1. triclinic KAcSn2Cl8 (space group P-1): r²SCAN+rVV10 E above hull 96 meV per atom, cohesive energy per atom 3.75 eV/atom, D_calc 3.44 g/cc, SOC-corrected formation energy -1.894 eV/atom
2. TlMo3Se3 (space group P63/m): r²SCAN+rVV10 V/N 22.4 Å^3/atom